Simulation summary

LiInO2 (P4/nmm) | SevenNet-0+D3(BJ) (machine-learned potential) | formation energy per atom -1.72 eV per atom
InGaSe2, isolated sheet | DFT (PBE) | CBM depth below vacuum 4.42 eV
CuSi4 (Ccce) | DFT (PBEsol) | N(E) within ~0.4 eV of EF 0.327 states/eV per atom
Sc3Y2N5 (C2/m), on the lattice of Sc3In2N5 | DFT (PBEsol) | N(E) within ~0.2 eV of EF 0.033 states/eV per atom